Simulation summary

[HISS] regular C-C bond near the interface of SiO2 with the (0001) and (000-1) faces of 4H-SiC (model 4), 1.1 Å into the 4H-SiC from interface 1, the Si face, (0001), of 4H-SiC against SiO2, at a site bonded to 1 C + 3 Si (remark: one site in one model; shallow levels aren't counted; the defect moves or rebonds away from this site): q(EF = E_VBM), 4H-SiC = 2 e, lowest-formation-energy charge state at the 4H-SiC conduction band minimum = 0.00 e
[HISS] V_O near the Al2O3/4H-SiC(0001) interface, 0.8 Å into the amorphous Al2O3 from interface 1, the Si face, (0001), of 4H-SiC against Al2O3, at a site bonded to 1 Al + 1 Si (remark: one site in one model; shallow levels aren't counted; includes a wider rearrangement of the stack; a lower structure may be missing): q(EF = E_VBM), 4H-SiC = 2 e, lowest-formation-energy charge state at the 4H-SiC conduction band minimum = 0.00 e